{"formula": "Ir3Ni7", "sg": "#12", "xc": "PBEsol", "volume per atom [Å³ per atom]": 11.5}